Calculated properties

Formula, Space group, Case, Method, Result, measured
Sn2SbTaO6, I4/m, -, PBE, crystal density 7.206 g/cc; average nearest-neighbor distance 2.147 Å; lattice parameter along the a axis 5.870 Å; unit-cell parameter c 8.509 Å; Sn-site bond length averaged over the 4 nearest neighbours 2.585 Å, -
RbScTiO4, "I4mm, tetragonal", -, PBEsol, crystal density 3.861 g/cc; average nearest-neighbor distance 2.107 Å; lattice parameter along the a axis 3.484 Å; unit-cell parameter c 17.17 Å; Sc-site bond length averaged over the 8 nearest neighbours 2.380 Å, -
CdNiSeTe, "Cm, monoclinic", -, PBEsol, crystal density 6.290 g/cc; average nearest-neighbor distance 2.408 Å; lattice parameter along the a axis 6.995 Å; length of lattice vector b 4.049 Å; unit-cell parameter c 7.414 Å; conventional unit-cell parameter β 108.3 deg, -
HfGeTi2O8, "Pmm2, orthorhombic", -, r2SCAN, crystal density 5.791 g/cc; average nearest-neighbor distance 1.887 Å; lattice parameter along the a axis 3.076 Å; length of lattice vector b 3.709 Å; Ge-site bond length averaged over the 4 nearest neighbours 1.880 Å, -
CdInS2Cl, P2/m, -, r2SCAN, crystal density 4.472 g/cc; average nearest-neighbor distance 2.575 Å; lattice parameter along the a axis 4.208 Å; length of lattice vector b 3.714 Å; unit-cell parameter c 7.924 Å; conventional unit-cell parameter β 101.5 deg, -
Sc2In3GaN6, "Cm, monoclinic", -, PBE, crystal density 6.731 g/cc; average nearest-neighbor distance 2.223 Å; lattice parameter along the a axis 16.79 Å; length of lattice vector b 3.228 Å; unit-cell parameter c 5.660 Å; conventional unit-cell parameter β 108.9 deg, -
Pb2SbTaO6, P4/mmm, -, PBE, crystal density 9.174 g/cc; average nearest-neighbor distance 2.219 Å; lattice parameter along the a axis 4.172 Å; unit-cell parameter c 8.455 Å; Sb-site bond length averaged over the 6 nearest neighbours 2.143 Å, -
GaAlNSb, "P3m1, trigonal", -, PBEsol, crystal density 5.263 g/cc; average nearest-neighbor distance 2.117 Å; lattice parameter along the a axis 3.551 Å; unit-cell parameter c 6.718 Å; N-site bond length averaged over the 4 nearest neighbours 2.044 Å, -
orthorhombic lanthanum chromite, -, AFM stacking of FM (001) layers, PBE, crystal density 6.643 g/cc; average nearest-neighbor distance 2.073 Å, "LaCrO3 (perovskite, Pnma): density = 6.773 g/cm³ (from unit-cell volume)"
RbScTi2O6, I-42m, -, PBEsol, crystal density 4.779 g/cc; average nearest-neighbor distance 2.058 Å; lattice parameter along the a axis 5.346 Å; unit-cell parameter c 7.832 Å; Ti-site bond length averaged over the 6 nearest neighbours 1.975 Å, -
SrPbZr2O6, Pmm2, -, PBEsol, crystal density 6.646 g/cc; average nearest-neighbor distance 2.126 Å; lattice parameter along the a axis 4.124 Å; length of lattice vector b 5.845 Å; unit-cell parameter c 5.942 Å; Sr-site bond length averaged over the 5 nearest neighbours 2.677 Å, -
Co9S8, Fm-3m, +1% biaxial strain in the (001) plane, r2SCAN, crystal density 5.626 g/cc; average nearest-neighbor distance 2.134 Å; shortest bond length from S to its first coordination sphere 2.090 Å; maximum first-shell S–neighbour separation r_max 2.358 Å; perpendicular strain ε⊥ along the (001) normal -0.704 %, "unstrained Co9S8 (pentlandite, Fm-3m): density = 5.34 g/cm³ (X-ray cell)"
Zr2NbMoC4, R3m, -, PBE, crystal density 7.340 g/cc; average nearest-neighbor distance 2.266 Å; lattice parameter along the a axis 3.234 Å; unit-cell parameter c 31.42 Å; Zr-site bond length averaged over the 6 nearest neighbours 2.323 Å, -
BiNbAs2I2, "Imm2, orthorhombic", -, PBEsol, crystal density 6.253 g/cc; average nearest-neighbor distance 2.710 Å; lattice parameter along the a axis 7.697 Å; length of lattice vector b 8.672 Å; unit-cell parameter c 11.23 Å; Bi-site bond length averaged over the 3 nearest neighbours 2.817 Å, -
Ga2Al2N3As, "R3m, rhombohedral", -, PBE, crystal density 4.772 g/cc; average nearest-neighbor distance 2.013 Å; lattice parameter along the a axis 3.285 Å; unit-cell parameter c 34.67 Å; N-site bond length averaged over the 4 nearest neighbours 1.978 Å, -
IrAl3, "Pmm2, orthorhombic", -, PBEsol, crystal density 7.909 g/cc; average nearest-neighbor distance 2.650 Å; lattice parameter along the a axis 2.893 Å; length of lattice vector b 4.330 Å; unit-cell parameter c 4.578 Å; Al-site bond length averaged over the 12 nearest neighbours 2.732 Å, -